Calculated properties

crystal & system & functional & remark & result \\
\hline
monoclinic zirconium oxide & fluorine–chlorine defect pair (F_O–Cl_O), charge +1, spin 1/2, on the O site with 3 Zr at a mean 2.09 Å and the O site with 3 Zr at a mean 2.09 Å, about C1 symmetry, nucleus: Zr with 5 O at 2.11 to 2.21 Å, 1 F at 2.30 Å and 1 Cl at 2.45 Å, with the most spin & HSE06 & not checked against measurements & e²qQ/h (⁹¹Zr) -45.7 MHz; nuclear quadrupole coupling asymmetry η 0.56 \\
zircon (ZrSiO4) & hydrogen–hydrogen defect pair (H_i–H_i), charge -1, spin 1/2, about C1 symmetry, nucleus: Zr with 8 O at 2.15 to 2.30 Å and 2 H at 2.29 to 2.46 Å, 3.63 Å from the atom with the most spin & PBEsol on HSE06 geometries & not checked against measurements; this charge is never the stable one & e²qQ/h (⁹¹Zr) 25.6 MHz \\